Computed values

When RhMg$_{2}$ in #139 (r2SCAN structure) is calculated with DFT-HSE06, the Sharvin conductance per unit area through the (001) plane is 0.652 ×10¹⁵ S/m², the Sharvin conductance per unit area through the (100) plane is 0.561 ×10¹⁵ S/m², the Sharvin conductance per unit area through the (110) plane is 0.490 ×10¹⁵ S/m², the Sharvin conductance per unit area through the (101) plane is 0.552 ×10¹⁵ S/m² and the Sharvin conductance per unit area through the (111) plane is 0.513 ×10¹⁵ S/m².
We ran DFT-PBEsol on BePd$_{3}$ in #63 (r2SCAN structure, axes a < c < b) and found that its Sharvin conductance per unit area through the (111) plane is 0.697 ×10¹⁵ S/m².
When HfNiGe in Pnma (r2SCAN structure, axes b < a < c) is calculated with r2SCAN with spin–orbit coupling, the Sharvin conductance per unit area through the (001) plane is 0.0584 ×10¹⁵ S/m², the Sharvin conductance per unit area through the (100) plane is 0.0440 ×10¹⁵ S/m², the Sharvin conductance per unit area through the (010) plane is 0.0757 ×10¹⁵ S/m², the Sharvin conductance per unit area through the (110) plane is 0.0707 ×10¹⁵ S/m², the Sharvin conductance per unit area through the (101) plane is 0.0554 ×10¹⁵ S/m² and the Sharvin conductance per unit area through the (011) plane is 0.0732 ×10¹⁵ S/m².
When HfIrGe in Pnma (r2SCAN structure, axes b < a < c) is calculated with r2SCAN with spin–orbit coupling, the Sharvin conductance per unit area through the (001) plane is 0.392 ×10¹⁵ S/m², the Sharvin conductance per unit area through the (100) plane is 0.320 ×10¹⁵ S/m², the Sharvin conductance per unit area through the (010) plane is 0.342 ×10¹⁵ S/m², the Sharvin conductance per unit area through the (110) plane is 0.331 ×10¹⁵ S/m², the Sharvin conductance per unit area through the (101) plane is 0.375 ×10¹⁵ S/m² and the Sharvin conductance per unit area through the (011) plane is 0.372 ×10¹⁵ S/m².
When ZrCl in R-3m (r2SCAN structure) is calculated with DFT-PBEsol (remark: without dispersion, so weakly bound layers or chains may lie too far apart; the lattice has imaginary phonons at 295 K in one or more functionals), the Sharvin conductance per unit area through the (0001) plane is 0.0107 ×10¹⁵ S/m², the Sharvin conductance per unit area through the (10-10) plane is 0.117 ×10¹⁵ S/m², the Sharvin conductance per unit area through the (11-20) plane is 0.117 ×10¹⁵ S/m² and the Sharvin conductance per unit area through the (10-11) plane is 0.116 ×10¹⁵ S/m².
We ran r2SCAN with spin–orbit coupling on Nb2SnC MAX phase in P63/mmc (r2SCAN structure) and found that its Sharvin conductance per unit area through the (0001) plane is 0.446 ×10¹⁵ S/m², its Sharvin conductance per unit area through the (10-10) plane is 0.716 ×10¹⁵ S/m², its Sharvin conductance per unit area through the (11-20) plane is 0.703 ×10¹⁵ S/m² and its Sharvin conductance per unit area through the (10-11) plane is 0.709 ×10¹⁵ S/m².
When PbHgSr in #186 (r2SCAN structure) is calculated with LAK, the Sharvin conductance per unit area through the (0001) plane is 0.0605 ×10¹⁵ S/m², the Sharvin conductance per unit area through the (10-10) plane is 0.0736 ×10¹⁵ S/m², the Sharvin conductance per unit area through the (11-20) plane is 0.0733 ×10¹⁵ S/m² and the Sharvin conductance per unit area through the (10-11) plane is 0.0709 ×10¹⁵ S/m².
When Hg in P6/mmm (r2SCAN structure) is calculated with DFT-HSE06 (remark: the lattice has imaginary phonons at 295 K in one or more functionals), the Sharvin conductance per unit area through the (0001) plane is 0.237 ×10¹⁵ S/m², the Sharvin conductance per unit area through the (10-10) plane is 0.299 ×10¹⁵ S/m², the Sharvin conductance per unit area through the (11-20) plane is 0.299 ×10¹⁵ S/m² and the Sharvin conductance per unit area through the (10-11) plane is 0.260 ×10¹⁵ S/m².
When YNiSi in Pnma (r2SCAN structure, axes b < a < c) is calculated with DFT-PBEsol, the Sharvin conductance per unit area through the (111) plane is 0.549 ×10¹⁵ S/m².
When NiP in Pbca (r2SCAN structure, axes a < c < b) is calculated with DFT-PBEsol, the Sharvin conductance per unit area through the (111) plane is 0.312 ×10¹⁵ S/m².
When Zn$_{11}$Y$_{3}$ in #71 (r2SCAN structure, axes a < b < c) is calculated with r2SCAN with spin–orbit coupling, the Sharvin conductance per unit area through the (111) plane is 0.538 ×10¹⁵ S/m².
We ran DFT-HSE06 on Re$_{3}$As$_{7}$ in #229 (r2SCAN structure) and found that its Sharvin conductance per unit area through the (001) plane is 0.0648 ×10¹⁵ S/m², its Sharvin conductance per unit area through the (110) plane is 0.0653 ×10¹⁵ S/m² and its Sharvin conductance per unit area through the (111) plane is 0.0655 ×10¹⁵ S/m².
When beta1-AlCu$_{3}$ (r2SCAN structure) is calculated with DFT-PBEsol (remark: the lattice has imaginary phonons at 295 K in one or more functionals), the Sharvin conductance per unit area through the (001) plane is 1.04 ×10¹⁵ S/m², the Sharvin conductance per unit area through the (110) plane is 1.03 ×10¹⁵ S/m² and the Sharvin conductance per unit area through the (111) plane is 1.09 ×10¹⁵ S/m².
We ran DFT-PBEsol on HfRh3B in Pm-3m (r2SCAN structure) (remark: its Fermi surface is small, so slight doping could change this greatly; it has a gap, or nearly one, in some functional, so may be no metal) and found that its Sharvin conductance per unit area through the (001) plane is 0.0141 ×10¹⁵ S/m², its Sharvin conductance per unit area through the (110) plane is 0.0139 ×10¹⁵ S/m² and its Sharvin conductance per unit area through the (111) plane is 0.0138 ×10¹⁵ S/m².
We ran DFT-PBEsol on InPtLu in #189 (r2SCAN structure) and found that its Sharvin conductance per unit area through the (0001) plane is 0.626 ×10¹⁵ S/m², its Sharvin conductance per unit area through the (10-10) plane is 0.358 ×10¹⁵ S/m², its Sharvin conductance per unit area through the (11-20) plane is 0.365 ×10¹⁵ S/m² and its Sharvin conductance per unit area through the (10-11) plane is 0.612 ×10¹⁵ S/m².
When B2 CuSc in #221 is calculated with RPBE (remark: not checked against measurements), the Sharvin conductance per unit area through the (001) plane is 0.682 ×10¹⁵ S/m², the Sharvin conductance per unit area through the (110) plane is 0.754 ×10¹⁵ S/m², the Sharvin conductance per unit area through the (111) plane is 0.777 ×10¹⁵ S/m² and the average Sharvin conductance per unit area over all plane orientations is 0.751 ×10¹⁵ S/m².